Calculated properties

compound; space group; case; theory; remark; substitution energy [eV]
beta-TaNO; -; lithium at the tantalum position (Li_Ta), 1 in 8; r2SCAN+D3(BJ); -; 7.03
SiN₂; Pa3̄; cadmium at the silicon position (Cd_Si), 1 in 16; PBEsol; -; 8.12
Zr₂Al₄C₅; R3̄m; gold at the aluminum position (Au_Al) (site 1 of 2), 1 in 12; HSE06; doubtful: it includes the strain energy of another functional's geometry; 5.96
BiBa₂SbO₆; C2/m; germanium at the bismuth position (Ge_Bi), 1 in 4; PET-OMat-S (machine-learned potential); -; 0.24